Calculated properties

| formula | space group | case | theory | remark | result |
|---|---|---|---|---|---|
| SrAg$_2$ZrSe$_4$ | Cmm2 | - | AM05 | - | ΔH$_f$ -0.97 eV/atom |
| LiNaClBr | R3m | - | PBE | - | softest optical mode frequency at q = 0 (negative if unstable) 77.51 cm^-1; one-third of the trace of the high-frequency dielectric tensor 2.898 |
| TiSiC$_2$ | P3m1 | on the lattice of ZrSiC2 | PBEsol | doubtful | electron effective mass 1.19 m0 |
| ScGaN2 | P3m1 | - | HSE06 | - | calculated lowest direct band-gap energy E$_{dir}$ 3.544 eV |